* Be13 Mg1 [Fm-3c]: r²SCAN net moment 0.00 μB per atom
* Hf1 O1 Si1 [P4/nmm]: r²SCAN net moment 0.00 μB per atom
* Br4 Cu1 I5 [I-4]: r2SCAN+rVV10 net moment 0.00 μB per atom
* elpasolite Cs2KYF6: r2SCAN+rVV10 net moment 0.00 μB per atom
* Pt1 Rb1 Te1 [P6_3/mmc]: r²SCAN net moment 0.00 μB per atom
* YCuTe2 [P3m1]: HSE06 net moment 0.00 μB per atom
* S2 Sn1 Tl2 [Fddd]: r²SCAN net moment 0.00 μB per atom
* Ba2Pd3Ag [P63/mmc]: r²SCAN net moment 0.00 μB per atom
* Mo1 O3 [Pc]: r²SCAN net moment 0.00 μB per atom
* La3 Pd4 Si4 [Immm]: r²SCAN net moment 0.00 μB per atom
* Cs2HgPdI6 [I4/mmm]: r2SCAN+rVV10 net moment 0.00 μB per atom
* Ir1 La1 P1 Si2 [I4mm]: r2SCAN+rVV10 net moment 0.00 μB per atom